clean (001) surface of germanium with 2×1 periodicity, neutral Se atom on Ge's site, 1.28 nm² supercell / HSE06-D3(BJ)//r2SCAN+rVV10 (remark: r2SCAN+rVV10 missed its lab check; its electronic state is in doubt; may include the trapping of the dopant's carrier) / energy of the atom in the third layer between the dimer rows relative to the ninth layer -0.46 eV